Calculated properties

Within HSE06, Rb13K4CuC18O18N18 in No. 1 is found to have a computed band gap in the presence of spin-orbit coupling of 5.32 eV.
The (100) surface of Mg13In4Al12 in I-43m was studied in r2SCAN, where its E_vac − E_F equals 4.05 eV.
a (310)-oriented Na2ZnF4 surface in No. 227 was studied in r2SCAN, where its valence band maximum below the vacuum level equals 6.66 eV.
The (11-20) surface of CsRbSn2P2 in P3m1 was studied in r2SCAN, where its specific surface energy equals 0.40 J/m2.
Within r²SCAN+U+rVV10, Co8(HPO2Cl)(H2PO2)7Cl8·8H2O in P1 is found to have an E_f of -1.16 eV/atom.
Within r2SCAN, La3AlN in No. 194 is found to have a modulus of rigidity of 37 GPa and a modulus of elasticity of 92 GPa.
Within r2SCAN, MgZnTiO4 in No. 91 is found to have a theoretical density of 4.49 g/cm³, an energy above the convex hull of competing phases of -8 meV/atom and a cohesive energy of 5.54 eV/atom.
Within HSE06, CsAl3Sb2Te2 in No. 15 is found to have a computed smallest direct gap of 1.95 eV and a computed band gap in the presence of spin-orbit coupling of 1.75 eV.
Within HSE06, GeOF2 in Pnma is found to have a computed band gap of 5.29 eV.
a (112)-oriented Pd2GaSn3 surface in No. 122 was studied in RPBE, where its RPBE adsorption energy of C equals 4.17 eV, its RPBE adsorption energy of CH3 equals 0.79 eV and its E_ads(C) − E_ads(CH3) (RPBE) equals 3.38 eV.
TiW4C5 in P63/mmc was studied in r2SCAN, where its E_f equals -0.35 eV/atom.
Within HSE06+D3, TlIn3O3(OH)5F in Cm is found to have a mean atomic volume of 10.1 Å^3/atom.
Within r2SCAN, a (0001)-oriented LuV17B36 surface in No. 191 is found to have a specific surface energy of 2.82 J/m2.
ordered BeSe0.75S0.25 in No. 121 was studied in HSE06, where its computed band gap equals 3.46 eV.
Within PBEsol, Sc8C5H3 in No. 115 is found to have a modulus of rigidity of 90 GPa and a modulus of elasticity of 218 GPa.
Sc2GeTe4 in C2/m was studied in r²SCAN+rVV10, where its computed band gap equals 0.46 eV.
Lu2Th(CN2)5 in No. 47 was studied in r2SCAN, where its E_f equals -0.83 eV/atom.
Within r²SCAN+U, NiCoO2 in R-3m is found to have a modulus of rigidity of 86 GPa and a modulus of elasticity of 225 GPa.
AsPSe3 in No. 34 was studied in r²SCAN+D4, where its B_0 equals 17 GPa.
Within G₀W₀@r²SCAN, NaNbTe2 in P63/mmc (start: r²SCAN) is found to have a G0W0-corrected r2SCAN minimum direct band gap of 1.19 eV and a lowest direct bandgap relative to the fundamental bandgap (one-shot GW from r2SCAN) of 0.36 eV.
Sr5Y2O8 in No. 63 was studied in r²SCAN+rVV10, where its theoretical density equals 5.17 g/cm³, its energy above the convex hull of competing phases equals 53 meV/atom and its cohesive energy equals 6.04 eV/atom.
InTe in P2/m was studied in the study of doping limits (r²SCAN+rVV10, against HSE06's band edges), where its p-type dopability limit above the valence band edge equals -0.13 eV.
WTeS in P63mc was studied in HSE06, where its computed smallest direct gap equals 1.90 eV and its computed band gap in the presence of spin-orbit coupling equals 1.08 eV.
a (111)-oriented AlW2O6 surface in No. 136 was studied in r2SCAN, where its specific surface energy equals 1.73 J/m2.